Simulation summary

At the LAK on r2SCAN geometries level, a Ga atom (neighbours O at 1.81, 1.81, 1.86 and 1.88 Å; nearest metal Zn at 3.15 Å; 4.67 Å from the defect) at an O vacancy (charge +1; the missing O was bonded to 2 Ga and 1 Zn; nearest metals Ga at 1.8 Å, Ga at 1.8 Å, Zn at 2.7 Å, Ga at 3.5 Å and Zn at 3.5 Å) in amorphous In-Ga-Zn oxide (In:Ga:Zn = 2:3:1) (remark: not checked against measurements; a learned potential made the glass; the isotropic part lacks core polarization; this form is never the stable one in HSE06) shows an isotropic component of the ⁶⁹Ga hyperfine coupling tensor of 30.1 MHz, a ⁶⁹Ga principal hyperfine coupling (smallest in magnitude) of 27.2 MHz, a principal ⁶⁹Ga HFCC (middle in magnitude) of 27.7 MHz and a ⁶⁹Ga HFC tensor principal value of greatest magnitude of 35.4 MHz.